Computed values

LDA gives monoclinic Ge2BiSb3Te8 (Cm) (under an applied pressure of 3 GPa) an average volume per atom of 27.7 Å3/atom.
r2SCAN predicts that tetragonal Sr2HfSnO6 (I4/m) has an average volume per atom of 13.5 Å3/atom.
MACE-MPA-0 (machine-learned potential) predicts that orthorhombic FePt2Ni (Pmmm) ([001] axis strained uniaxially by +1.2%) has an average volume per atom of 13.8 Å3/atom.
PBE gives rhombohedral MgGeN2 (R-3m) an average volume per atom of 9.7 Å3/atom.